Within r²SCAN ΔSCF, a missing Ga atom next to Mg at the Zn position in InGaZnO4 (IGZO) (P2/m, No. 10) (Ga and Zn ordered in rows, charge -3, atom: O with 1 Ga at 1.86 Å, 1 Mg at 1.96 Å, 1 Zn at 1.96 Å and 1 In at 2.42 Å, 2.0 Å from the defect) (remark: such values missed their lab check) is found to have a core-level O 1s binding-energy shift (relative to the same site in the perfect crystal) of -1.68 eV, a core-level O 1s binding-energy shift (relative to the mean over O's sites in the perfect crystal) of -1.61 eV, an initial-state part of the O 1s shift (relative to the same site in the perfect crystal) of -1.82 eV and a final-state (screening) part of the O 1s shift (relative to the same site in the perfect crystal) of 0.14 eV.